According to rev-vdW-DF2, the band of the Si-O stretch of O bonded to three Al and Si (mixed with the symmetric Al-O stretch of O bonded to three Al and Si; one mode per cell) at the reacting site after the step SiMe3Cl → SiMe3* + Cl* on Al$_{2}$O$_{3}$(0001) (α phase, bare surface) (1.4 nm² cell) (remark: other bonds also changed, which the equation doesn't show; the product may have lower forms) has a mean internuclear distance r of the bonds taking part in the stretch of 1.745 Å. At the r2SCAN+rVV10 level, the band of the antisymmetric Si-O stretch of O bonded to C and Si (mixed with the O-C stretch of CH3 bonded to O; one mode per cell) at the reacting site after the step Si-H* + Si(nPr)(OMe)3 → Si-Si(nPr)(OMe)2* + MeOH on H-saturated Si(100)-2×1 (two H per dimer, one on each Si) (1.2 nm² cell) (remark: the product may have lower forms) shows a mean internuclear distance r of the bonds taking part in the stretch of 1.647 Å, a bond-parallel Cartesian force constant k$_{∥}$ between the two bonded atoms of 23.3 eV/Å² and a band composition (share of the assigned motion) of 58 %.